Simulation summary

Ni2SrSi2 in I4/mmm
functional: PBE
density: 5.15 g/cm³
energy above competing phases: 5 meV/atom
cohesive energy: 4.61 eV/atom
states at Fermi level: 0.62 per eV per atom

321 MAX phase Nb3CAs2
functional: PBE
density: 7.87 g/cm³
energy above competing phases: -12 meV/atom
cohesive energy: 6.48 eV/atom
states at Fermi level: 0.27 per eV per atom

PbReO3 in Fd-3m
functional: r2SCAN
density: 10.37 g/cm³
energy above competing phases: 45 meV/atom
cohesive energy: 5.22 eV/atom
states at Fermi level: 0.26 per eV per atom

AlMgSi in Pnma
functional: r2SCAN
density: 2.51 g/cm³
energy above competing phases: 77 meV/atom
cohesive energy: 3.35 eV/atom
states at Fermi level: 0.24 per eV per atom